With HSE06, we obtain for Cs₂ThBrI₅ in No. 107 a calculated largest energy gap near the Fermi level of 4.041 eV and a calculated highest occupied to lowest unoccupied eigenvalue gap of 4.041 eV.